DFT results

Crystal; Space group; Functional; Atomic volume [Å^3/atom]
BaSr3H4N4; Imm2, no. 44; HSE; 15.9